First-principles data

Within LDA, a 2D slab of Ge2S2TeSe is found to have a calculated band gap of 0.00 eV.

tetragonal NbTaK2O6 (P4mm) (+0.75% uniaxial strain parallel to [100]) was studied in HSE06@PBE, where its calculated band gap equals 3.45 eV. Experimentally, unstrained KTa0.5Nb0.5O3 (alloy) has a band gap of 3.6 eV.

cubic AgPdAu2 (F-43m) (at the lattice parameters of Au2NiAg) was studied in r2SCAN, where its calculated band gap equals 0.00 eV.

Within vdW-DF2, rhombohedral LuScO3 (R-3c) is found to have a calculated band gap of 3.14 eV.

Within vdW-DF-cx, 6H-SiC (P63mc) (started as P63mc (form 2)) is found to have a calculated band gap of 1.98 eV. Experimentally, it has a band gap of 2.9 eV (6H, 300 K, indirect).

AlBN2 (Pmma) was studied in HSE06, where its calculated band gap equals 3.58 eV.

tetragonal Cu2Co (I4/mmm) (sheared by +1.2% between the [001] and [100] axes) was studied in PBEsol, where its calculated band gap equals 0.00 eV.

tetragonal InS (I4/mcm) (under an applied pressure of 2 GPa) was studied in r2SCAN, where its calculated band gap equals 0.23 eV. Experiment gives InS (orthorhombic, Pnnm) at ambient pressure a band gap of 2.07 eV (4.2 K).

monoclinic VNbTa2O10 (Pm) was studied in PBEsol, where its calculated band gap equals 1.40 eV.

A 2D slab of ScTeCl was studied in HSEsol, where its calculated band gap equals 2.94 eV.

tetragonal CuO2 (P42/mnm) was studied in PBE+U, where its calculated band gap equals 0.00 eV.

orthorhombic ZnMgBa4As4 (I222) (ε_biax = -2.25% in the (001) plane) was studied in HSE06@PBE (remark: doubtful: the step to a band edge, which was taken from another method's bands, may not hold here), where its calculated band gap equals 1.28 eV.

Within PBE, LiCuB2C2 (P-3m1) is found to have a calculated band gap of 0.81 eV.

rhombohedral Ti3WHfC5 (R3m) (+3% uniaxial strain parallel to [0001]) was studied in PBE, where its calculated band gap equals 0.00 eV.

Within GLLB-SC, tetragonal Zr3GeO8 (I-42m) (ε_biax = +1.6% in the (001) plane) is found to have a calculated band gap of 6.98 eV.

hexagonal AlB3N3P (P-6m2) was studied in HSE03, where its calculated band gap equals 1.11 eV.